DFT results

- ZnGaAlO4 (Imma): GGA-PBEsol heat of formation -2.31 eV atom⁻¹
- CoRuSi4 (I41/amd): PW91 (remark: doubtful: it includes the strain energy of another functional's geometry) heat of formation -0.31 eV atom⁻¹
- BiSbTe3 (R3m): PET-MAD-S 1.6+D3(BJ) (machine-learned potential) heat of formation -0.22 eV atom⁻¹
- Sr2HfTiO6 (I4/m): MACE-MPA-0+D3(BJ) (machine-learned potential) heat of formation -3.51 eV atom⁻¹
- OsPbPAs (P3m1): WC heat of formation 0.24 eV atom⁻¹
- MoTiSi4 (F222): GGA-PBEsol heat of formation -0.61 eV atom⁻¹
- Zr2SnPb3O9 (Cmmm): r²SCAN heat of formation -2.35 eV atom⁻¹
- CCr2 (P-3m1): GGA-PBEsol heat of formation -0.12 eV atom⁻¹
- NaTlSb2Te4 (C2/m): PET-OMAD-S (machine-learned potential) heat of formation -0.32 eV atom⁻¹
- Ba2AsNbO6 (P4/mmm): GGA-PBE heat of formation -2.41 eV atom⁻¹
- PtCo3Cu2 (Cmmm): SevenNet-0 (machine-learned potential) heat of formation 0.16 eV atom⁻¹
- ordered Sn0.5Ge0.25Si0.25 (P3m1): PW91+SOC (remark: doubtful: it includes the strain energy of another functional's geometry) heat of formation 0.11 eV atom⁻¹
- ordered Mg2Ge0.5Si0.5O4 (P3m1): SevenNet-0 (machine-learned potential) heat of formation -2.55 eV atom⁻¹
- Pt2NCl (P-4m2): LDA (remark: doubtful: it includes the strain energy of another functional's geometry) heat of formation 0.13 eV atom⁻¹
- TiIrCoRuSi8 (Pmm2): RPBE (remark: doubtful: it includes the strain energy of another functional's geometry) heat of formation -0.34 eV atom⁻¹
- TaSi4C5 (R3m): PET-MAD-S 1.6 (machine-learned potential) heat of formation -0.21 eV atom⁻¹
- Ga4Te2SeS (P3m1): MACE-MPA-0+D3(BJ) (machine-learned potential) heat of formation -0.46 eV atom⁻¹
- CdGa2SnO6 (P-6m2): r²SCAN heat of formation -1.36 eV atom⁻¹
- Cu2Pt (P-3m1): GGA-PBEsol heat of formation -0.09 eV atom⁻¹
- TaNbW2S8 (P1): r²SCAN (remark: doubtful: it includes the strain energy of another functional's geometry) heat of formation -1.06 eV atom⁻¹
- In4AlSb5 (R3m): SevenNet-l3i5 (machine-learned potential) heat of formation -0.12 eV atom⁻¹
- AlGa2P2N (P3m1): BLYP (remark: doubtful: it includes the strain energy of another functional's geometry) heat of formation -0.40 eV atom⁻¹
- AlB3N3P (P3m1): r2SCAN+rVV10 (remark: doubtful: it includes the strain energy of another functional's geometry) heat of formation -0.26 eV atom⁻¹
- Mo3SnSe2Te6 (Cm): r2SCAN+rVV10 (remark: doubtful: it includes the strain energy of another functional's geometry) heat of formation -0.19 eV atom⁻¹